DFT results

| Formula | System | Method | Remark | Result |
|---|---|---|---|---|
| amorphous In-Zn-O with In:Zn = 2:1 | O atom (bonded to 3 In; 3.15 Å from the defect) at an O vacancy holding one H (charge -1; as H on metal; the missing O was bonded to 3 In; nearest metals In at 1.7 Å, In at 1.9 Å, In at 2.2 Å, In at 3.3 Å and In at 3.7 Å) | DFT (r2SCAN) | not checked against measurements; a learned potential made the glass; it may ionize in a larger cell; metals trap two of the electrons, and in HSE06 such forms are almost never as stable as charge +1; without the cell's charged background, about 0.2 eV higher per unit of positive charge; with the core hole its sign may differ | initial-state O 1s core-level binding energy shift relative to the O average in the defect-free film -0.35 eV; initial-state contribution to the O 1s binding energy shift, referenced to the same atom with no defect present -0.19 eV |
| amorphous In-Ga oxide (In:Ga = 1:5) | O atom (bonded to 1 In and 2 Ga; 3.22 Å from the defect) at interstitial H (charge -1; as H on metal; nearest metals Ga at 1.6 Å, Ga at 2.3 Å, Ga at 2.4 Å, Ga at 2.8 Å and Ga at 3.0 Å) | DFT (r2SCAN) | not checked against measurements; a learned potential made the glass; usually not the lowest form at this charge; without the cell's charged background, about 0.2 eV higher per unit of positive charge; with the core hole its sign may differ | initial-state O 1s core-level binding energy shift relative to the O average in the defect-free film -0.22 eV; initial-state contribution to the O 1s binding energy shift, referenced to the same atom with no defect present -0.10 eV |
| amorphous In-Ga oxide (In:Ga = 2:1) | O atom (bonded to 2 In and 1 Ga; 2.02 Å from the defect) at interstitial H (charge +1; as a hydroxyl; nearest metals Ga at 2.6 Å, In at 2.7 Å, In at 2.8 Å, In at 2.8 Å and Ga at 3.1 Å) | DFT (r2SCAN) | not checked against measurements; a learned potential made the glass; without the cell's charged background, about 0.2 eV higher per unit of positive charge; with the core hole its sign may differ | initial-state O 1s core-level binding energy shift relative to the O average in the defect-free film 0.06 eV; initial-state contribution to the O 1s binding energy shift, referenced to the same atom with no defect present 0.34 eV |
| amorphous oxide with a metal composition of In:Ga:Zn = 2:3:1 | O atom (bonded to 3 Ga; 3.62 Å from the defect) at an O vacancy holding one H (charge +1; as H on metal; the missing O was bonded to 1 In, 1 Ga and 1 Zn; nearest metals In at 1.7 Å, Zn at 2.1 Å, Ga at 2.4 Å, In at 3.2 Å and In at 3.4 Å) | DFT (r2SCAN) | not checked against measurements; a learned potential made the glass; includes a lasting rearrangement of the glass; without the cell's charged background, about 0.2 eV higher per unit of positive charge; with the core hole its sign may differ | initial-state O 1s core-level binding energy shift relative to the O average in the defect-free film 0.43 eV; initial-state contribution to the O 1s binding energy shift, referenced to the same atom with no defect present -0.09 eV |
| amorphous oxide with a metal composition of In:Ga:Zn = 3:2:1 | O atom (neighbours Ga at 1.84 Å (which has 4 O), Ga at 1.92 Å (5 O), In at 2.08 Å (6 O)), defect-free, quenched sample 3 | DFT (r2SCAN) | not checked against measurements; a learned potential made the glass | initial-state O 1s core-level binding energy shift relative to the O average in the defect-free film -0.41 eV |